- Ag$_{4}$IBr$_{4}$Cl (Cm): r2SCAN density ρ 5.65 g cm⁻³, energy relative to competing phases 36 meV atom⁻¹, cohesion energy 2.32 eV per atom
- RbNa$_{2}$Nb$_{3}$O$_{9}$ (P6mm): r2SCAN+rVV10 density ρ 4.35 g cm⁻³, energy relative to competing phases 66 meV atom⁻¹, cohesion energy 5.98 eV per atom